When Au_2 cluster on TiN(111) with F at 100% of the next-layer N sites (lowest form found, unreacted with the surface) is calculated with RPBE (remark: the same calculation in r2SCAN+rVV10 missed its lab check; the intact adatom is only metastable; an idealized termination), the cluster binding energy per atom vs. separated adatoms on the surface (positive = bound) is 0.99 eV and the E_(N−1) + E_1 − E_N (adsorbed clusters and isolated adatom) is 1.99 eV.
When a 6-atom Mn cluster on bare θ-TaN(0001), ending in Ta (lowest form found, unreacted with the surface) is calculated with PBEsol (remark: the same calculation in r2SCAN+rVV10 missed its lab check; a larger cell may hold a lower, longer shape), the cluster binding energy per atom vs. separated adatoms on the surface (positive = bound) is 0.43 eV, the E_(N−1) + E_1 − E_N (adsorbed clusters and isolated adatom) is 0.63 eV, the cohesive energy per atom of the adsorbed cluster, including its bonding to the surface, vs. free atoms (positive = bound) is 4.19 eV, the dissociation energy into adsorbed 4-atom and 2-atom clusters is 0.89 eV and the dissociation energy into adsorbed 3-atom and 3-atom clusters is 0.68 eV.
We ran PBEsol on 2-atom Bi cluster on the Ir(111) surface (lowest form found, unreacted with the surface) (remark: the same calculation in r2SCAN+rVV10 missed its lab check) and found that its cluster binding energy per atom vs. separated adatoms on the surface (positive = bound) is -0.04 eV, its E_(N−1) + E_1 − E_N (adsorbed clusters and isolated adatom) is -0.08 eV and its cohesive energy per atom of the adsorbed cluster, including its bonding to the surface, vs. free atoms (positive = bound) is 4.57 eV.
When the Sb_n cluster (n = 3) on a clean wurtzite ZnO(10-10) slab (lowest form found, unreacted with the surface) is calculated with r²SCAN+rVV10 (remark: this method missed its lab check), the cluster binding energy per atom vs. separated adatoms on the surface (positive = bound) is 0.83 eV, the E_(N−1) + E_1 − E_N (adsorbed clusters and isolated adatom) is 0.92 eV and the cohesive energy per atom of the adsorbed cluster, including its bonding to the surface, vs. free atoms (positive = bound) is 2.63 eV.
We ran r²SCAN+rVV10 on 4-atom Nb cluster on the Rh(111) surface (lowest form found, unreacted with the surface) (remark: this method missed its lab check; the slab's magnetism may be an artefact) and found that its cluster binding energy per atom vs. separated adatoms on the surface (positive = bound) is -0.30 eV, its E_(N−1) + E_1 − E_N (adsorbed clusters and isolated adatom) is -0.44 eV, its formation energy per atom relative to the bulk metal is 0.23 eV, its cohesive energy per atom of the adsorbed cluster, including its bonding to the surface, vs. free atoms (positive = bound) is 6.53 eV and its dissociation energy into adsorbed 2-atom and 2-atom clusters is -0.39 eV.
We ran PBEsol on a 3-atom Mo cluster on bare β-Si3N4(0001) (lowest form found, unreacted with the surface) (remark: the same calculation in r2SCAN+rVV10 missed its lab check; the intact adatom is only metastable; the surface is metastable, as it has a lower form) and found that its cluster binding energy per atom vs. separated adatoms on the surface (positive = bound) is 0.20 eV.
When a 4-atom W cluster on bare C54-TiSi2(001) (lowest form found, unreacted with the surface) is calculated with PBEsol (remark: the same calculation in r2SCAN+rVV10 missed its lab check; rests on an intact structure that is metastable against reacting with the surface; the thin slab distorts; the surface is metastable, as it has a lower form), the cluster binding energy per atom vs. separated adatoms on the surface (positive = bound) is 1.37 eV, the E_(N−1) + E_1 − E_N (adsorbed clusters and isolated adatom) is 2.25 eV, the formation energy per atom relative to the bulk metal is 1.76 eV, the cohesive energy per atom of the adsorbed cluster, including its bonding to the surface, vs. free atoms (positive = bound) is 7.39 eV and the dissociation energy into adsorbed 2-atom and 2-atom clusters is 2.71 eV.
When Mo_4/GaN(10-10) (clean surface) (lowest form found, unreacted with the surface) is calculated with rev-vdW-DF2 (remark: the same calculation in r2SCAN+rVV10 missed its lab check; the intact adatom is only metastable; rests on an intact structure that is metastable against reacting with the surface), the cluster binding energy per atom vs. separated adatoms on the surface (positive = bound) is 1.33 eV and the E_(N−1) + E_1 − E_N (adsorbed clusters and isolated adatom) is 1.93 eV.
We ran r²SCAN+rVV10 on 5-atom Zn cluster on the Cu(111) surface (lowest form found, unreacted with the surface) (remark: this method missed its lab check; a larger cell may hold a lower, longer shape) and found that its cluster binding energy per atom vs. separated adatoms on the surface (positive = bound) is 0.12 eV, its E_(N−1) + E_1 − E_N (adsorbed clusters and isolated adatom) is 0.32 eV, its formation energy per atom relative to the bulk metal is 0.05 eV, its cohesive energy per atom of the adsorbed cluster, including its bonding to the surface, vs. free atoms (positive = bound) is 1.64 eV and its dissociation energy into adsorbed 3-atom and 2-atom clusters is 0.33 eV.
We ran rev-vdW-DF2 on a 4-atom Zn cluster on monolayer 1T-PtSe2 (lowest form found, unreacted with the surface) (remark: the same calculation in r2SCAN+rVV10 missed its lab check; the flat form isn't level) and found that its cluster binding energy per atom vs. separated adatoms on the surface (positive = bound) is 0.17 eV, its E_(N−1) + E_1 − E_N (adsorbed clusters and isolated adatom) is 0.33 eV, its formation energy per atom relative to the bulk metal is 0.74 eV, its cohesive energy per atom of the adsorbed cluster, including its bonding to the surface, vs. free atoms (positive = bound) is 0.36 eV and its dissociation energy into adsorbed 2-atom and 2-atom clusters is 0.38 eV.
When a 3-atom Co cluster on Si0.5Ge0.5(100)-(2×1), with one H on each dimer atom (lowest form found, including any reaction with the surface) is calculated with rev-vdW-DF2 (remark: the same calculation in r2SCAN+rVV10 missed its lab check; an atom lies within the surface; it reacts with the surface, and a lower structure may well be missing), the cluster binding energy per atom vs. separated adatoms on the surface (positive = bound) is 0.60 eV.
We ran r²SCAN+rVV10 on Zn 6-mer on Si(111) with a complete CH3 termination of one CH3 on every top Si atom (lowest form found, unreacted with the surface) (remark: this method missed its lab check; may include a change of the surface itself; a larger cell may hold a lower, longer shape) and found that its cluster binding energy per atom vs. separated adatoms on the surface (positive = bound) is 0.35 eV, its E_(N−1) + E_1 − E_N (adsorbed clusters and isolated adatom) is 0.45 eV, its formation energy per atom relative to the bulk metal is 1.23 eV, its cohesive energy per atom of the adsorbed cluster, including its bonding to the surface, vs. free atoms (positive = bound) is 0.46 eV, its dissociation energy into adsorbed 4-atom and 2-atom clusters is 0.67 eV and its dissociation energy into adsorbed 3-atom and 3-atom clusters is 1.00 eV.
When the clean m-ZrO2(-111) surface with an adsorbed Rh_4 cluster (lowest form found, unreacted with the surface) is calculated with r²SCAN+rVV10 (remark: this method missed its lab check; rests on an intact structure that is metastable against reacting with the surface), the cluster binding energy per atom vs. separated adatoms on the surface (positive = bound) is 1.01 eV and the E_(N−1) + E_1 − E_N (adsorbed clusters and isolated adatom) is 1.69 eV.
We ran r²SCAN+rVV10 on Cu_6/IrO2(110) (clean surface) (lowest form found, unreacted with the surface) (remark: this method missed its lab check; may include a change of the surface itself; the thin slab distorts) and found that its cluster binding energy per atom vs. separated adatoms on the surface (positive = bound) is 0.50 eV and its E_(N−1) + E_1 − E_N (adsorbed clusters and isolated adatom) is 0.50 eV.
We ran r²SCAN+rVV10 on 4-atom Mg cluster supported on α-cristobalite SiO2(101) with a single-silanol density of 4.9 nm⁻² (lowest form found, unreacted with the surface) (remark: this method missed its lab check) and found that its cluster binding energy per atom vs. separated adatoms on the surface (positive = bound) is 0.49 eV, its formation energy per atom relative to the bulk metal is 1.14 eV, its cohesive energy per atom of the adsorbed cluster, including its bonding to the surface, vs. free atoms (positive = bound) is 0.68 eV and its dissociation energy into adsorbed 2-atom and 2-atom clusters is 1.55 eV.
We ran PBEsol on Rh_5 on clean hexagonal La2O3(0001) (lowest form found, unreacted with the surface) (remark: the same calculation in r2SCAN+rVV10 missed its lab check) and found that its cluster binding energy per atom vs. separated adatoms on the surface (positive = bound) is 1.46 eV, its E_(N−1) + E_1 − E_N (adsorbed clusters and isolated adatom) is 2.32 eV, its formation energy per atom relative to the bulk metal is 2.11 eV, its cohesive energy per atom of the adsorbed cluster, including its bonding to the surface, vs. free atoms (positive = bound) is 4.57 eV and its dissociation energy into adsorbed 3-atom and 2-atom clusters is 3.81 eV.
When Sb_2/RuO2(110) (clean surface) (lowest form found, unreacted with the surface) is calculated with PBEsol (remark: the same calculation in r2SCAN+rVV10 missed its lab check; the slab's magnetism may be an artefact), the cluster binding energy per atom vs. separated adatoms on the surface (positive = bound) is 0.36 eV, the E_(N−1) + E_1 − E_N (adsorbed clusters and isolated adatom) is 0.72 eV and the cohesive energy per atom of the adsorbed cluster, including its bonding to the surface, vs. free atoms (positive = bound) is 3.48 eV.
When a 6-atom Ru cluster on hydroxylated monoclinic HfO2(-111), with 2.3 terminal OH and 2.3 bridging OH per nm² (lowest form found, unreacted with the surface) is calculated with HSE06+D3(BJ)//r²SCAN+rVV10 (remark: the same calculation in r2SCAN+rVV10 missed its lab check; the intact adatom is only metastable; rests on an intact structure that is metastable against reacting with the surface), the cluster binding energy per atom vs. separated adatoms on the surface (positive = bound) is 1.09 eV.
We ran RPBE on 4-atom Mn cluster on the Mo(110) surface (lowest form found, unreacted with the surface) (remark: the same calculation in r2SCAN+rVV10 missed its lab check) and found that its cluster binding energy per atom vs. separated adatoms on the surface (positive = bound) is 0.24 eV, its E_(N−1) + E_1 − E_N (adsorbed clusters and isolated adatom) is 0.41 eV, its cohesive energy per atom of the adsorbed cluster, including its bonding to the surface, vs. free atoms (positive = bound) is 3.09 eV and its dissociation energy into adsorbed 2-atom and 2-atom clusters is 0.53 eV.
When In_3 on single-layer MoTe2 (lowest form found, unreacted with the surface) is calculated with PBEsol (remark: the same calculation in r2SCAN+rVV10 missed its lab check), the cluster binding energy per atom vs. separated adatoms on the surface (positive = bound) is 0.35 eV, the E_(N−1) + E_1 − E_N (adsorbed clusters and isolated adatom) is 0.67 eV and the cohesive energy per atom of the adsorbed cluster, including its bonding to the surface, vs. free atoms (positive = bound) is 1.64 eV.
We ran r²SCAN+rVV10 on 2-atom Zn cluster on the Ti(0001) surface (lowest form found, unreacted with the surface) (remark: this method missed its lab check; the slab's magnetism may be an artefact) and found that its cluster binding energy per atom vs. separated adatoms on the surface (positive = bound) is 0.09 eV, its E_(N−1) + E_1 − E_N (adsorbed clusters and isolated adatom) is 0.18 eV, its formation energy per atom relative to the bulk metal is -0.12 eV and its cohesive energy per atom of the adsorbed cluster, including its bonding to the surface, vs. free atoms (positive = bound) is 1.80 eV.
When Ti_4 on single-layer WS2 (lowest form found, unreacted with the surface) is calculated with r²SCAN+rVV10 (remark: this method missed its lab check; the intact adatom is only metastable), the cluster binding energy per atom vs. separated adatoms on the surface (positive = bound) is 1.24 eV.
We ran PBEsol on Sb_2/RuAl(110) (clean surface) (lowest form found, unreacted with the surface) (remark: the same calculation in r2SCAN+rVV10 missed its lab check) and found that its cluster binding energy per atom vs. separated adatoms on the surface (positive = bound) is 0.04 eV, its E_(N−1) + E_1 − E_N (adsorbed clusters and isolated adatom) is 0.09 eV and its cohesive energy per atom of the adsorbed cluster, including its bonding to the surface, vs. free atoms (positive = bound) is 4.65 eV.
We ran PBEsol on a 2-atom Ru cluster on Ge(100)-(2×1), with one H on each dimer atom (lowest form found, including any reaction with the surface) (remark: the same calculation in r2SCAN+rVV10 missed its lab check; an atom lies within the surface; it reacts with the surface, and a lower structure may well be missing) and found that its cluster binding energy per atom vs. separated adatoms on the surface (positive = bound) is 0.25 eV and its formation energy per atom relative to the bulk metal is 1.67 eV.